Task: estimate the G0W0 from r²SCAN, before the exciton result for rhombohedral Sr$_{2}$Hf$_{7}$O$_{16}$ (R$\bar{3}$).
Answer: calculated QP gap E$_{g}$ (G₀W₀, no e–h interaction) 6.69 eV

Task: estimate the r²SCAN+rVV10 result for monoclinic TlAuTe$_{3}$ (P2$_{1}$/m) (elements: metals).
Answer: minimum site-exchange energy of two unlike atoms 0.64 eV

Q: What does r²SCAN+rVV10 give for orthorhombic Hg$_{5}$Te$_{4}$S (Imm2)?
A: The bulk modulus B$_{0}$ is 45 GPa.

Task: estimate the HSE06 result for CuGePS (Pca21).
Answer: calculated electronic band gap 1.38 eV

Q: What does r²SCAN give for the (100) surface of Cu2CdSnTeSe3 (Cm)?
A: The surface energy γ is 0.39 J/m^2.

Task: estimate the r²SCAN result for hexagonal GdFe$_{4}$B (P6/mmm).
Answer: enthalpy of formation -0.16 eV atom⁻¹

Q: What does r²SCAN+rVV10 give for tetragonal Sr$_{3}$SnO$_{5}$ (I4/mcm)?
A: The calculated electronic band gap is 1.67 eV.

Task: estimate the the study of doping limits (r²SCAN+rVV10, against HSE06's band edges) result for RbBiZnTe3 (Cmcm).
Answer: n-type Fermi-level limit below E$_{C}$ -0.27 eV